First-principles data

Formula, Symmetry, Case, Functional, ⟨σ∥⟩ (tension positive) [GPa]
PbSeSnTe, P4/nmm, "(001) biaxial strain, ε = +1.5%", rev-vdW-DF2, 1.756
Sb2InSn, P4/mmm, "-3% biaxial strain in the (001) plane, other dimensions held", HSE06 hybrid DFT, -6.058
InBi (indium monobismuthide), P4/nmm, "(100) biaxial strain, ε = -2.4%", r2SCAN meta-GGA, -1.067
FePt3, I4/mmm, +0.75% biaxial strain in the (001) plane, DFT (PBEsol), 2.143
K2LiScBr6 (potassium lithium scandium bromide), I4/m, "(001) biaxial strain, ε = +1.5%", DFT (PBEsol), 0.439
hexagonal-diamond Ge, P63/mmc, +1.5% biaxial strain in the (11-20) plane, MS-PBEl, 2.350
intermetallic FeCo2Ni, I-4m2, "(001) biaxial strain, ε = -1.6%", r2SCAN meta-GGA, -2.534
Li2MgS4Si, I-4, "(001) biaxial strain, ε∥ = +2%, ε⊥ = 0", DFT (PBEsol), 1.636
Hf2Ti2MoIr3, I-4m2, "+1% biaxial strain in the (001) plane, other dimensions held", r2SCAN meta-GGA, 4.944
CF-type calcium monoaluminate, -, "(001) biaxial strain, ε∥ = +3%, ε⊥ = 0", r2SCAN meta-GGA, 12.58
LaAsO4 (lanthanum orthoarsenate), I41/amd, "(001) biaxial strain, ε = -3%", r2SCAN meta-GGA, -6.489
AuAgS4, P2/c, "+3% biaxial strain in the (001) plane, other dimensions held", r2SCAN meta-GGA, 2.418
Nb3SnC, Cmcm, "+3% biaxial strain in the (100) plane, other dimensions held", r2SCAN meta-GGA, 9.727
Ni2Cu3, Immm, +1% biaxial strain in the (100) plane, HISS, 1.256
intermetallic Au3Cu, Pm-3m, "(111) biaxial strain, ε = +2%", r2SCAN meta-GGA, 2.890
Ag2AuCu5In6Sn2, Fmm2, "(010) biaxial strain, ε∥ = +2.4%, ε⊥ = 0", r2SCAN meta-GGA, 3.546